First-principles data

crystal	symmetry	functional	remark	G0W0 hole effective mass along the heaviest direction [m₀]
CaSbO2Cl	Cmcm	G0W0@r2SCAN	or more	50